Q: What does GGA-PBEsol give for a single F adatom on Zr(0001)?
A: The adatom–Zr bond length (shortest) at the lowest-barrier diffusion transition state is 2.14 angstrom, the z$_{TS}$ − z$_{top}$(clean) for the lowest-barrier hop is 1.51 angstrom and the Hirshfeld spin moment (absolute value) of the diffusing adatom at the top of the lowest hopping barrier is 0.00 μB.